{"formula": "Zr5Ge3", "sg": "No. 193", "case": "uniaxially strained by +3% along [0001]", "xc": "GGA-PBE", "remark": "doubtful", "energy relative to the unstrained cell [meV/atom]": 11.47}